[HISS] C_i near SiO2/4H-SiC on the polar (0001) and (0001̄) faces (model 3), 4.9 Å from interface 1 on the amorphous SiO2 side, Si face (0001) of 4H-SiC, q = +2: 1 O + 1 Si bonds, q = -1: 1 O + 2 Si bonds (remark: one site in one model; includes a wider rearrangement of the stack; the same calculation in HSE06 missed its lab check): effective Hubbard correlation energy U of the defect at charge 0 = 2.35 eV
[HSE] N_O defect near the interface between amorphous HfO2 and the amorphous SiO2 beneath it, at a depth of 1.3 Å in amorphous HfO2 from interface 1, 3-fold coordinated by Hf (remark: one site in one model; includes a wider rearrangement of the stack; not converged with the cell's size; an unsure charge correction; this method missed its lab check): effective Hubbard correlation energy U of the defect at charge +2 = 1.24 eV